Compound; System; Method; Remark; Thermochemical threshold Eth(0 K) [eV]
the gas-phase dissociative ionization e⁻ + C4F10 → n-C4F9 + F⁺ + 2 e⁻; parent molecule: decafluorobutane; PBE0-D3(BJ)//ωB97X-D3(BJ); -; 22.53
the gas-phase dissociative ionization e⁻ + GeMe2F2 → GeMeF2 + CH3⁺ + 2 e⁻; -; ωB97M-V//ωB97X-D3(BJ); not checked against measurements; 13.22
gas-phase dissociative ionization e⁻ + SiH3CH2SiH2Me → SiH3CHSiH2CH3⁺ (rearranged) + H + 2 e⁻; parent molecule: 1,3-disilabutane; PBE0-D3(BJ)//ωB97X-D3(BJ); not checked against measurements; 9.96
the gas-phase dissociative electron attachment e⁻ + Hf(SiH3)Cl3 → HfCl3 + SiH3⁻; -; r2SCAN-D4//ωB97X-D3(BJ); not checked against measurements; 1.23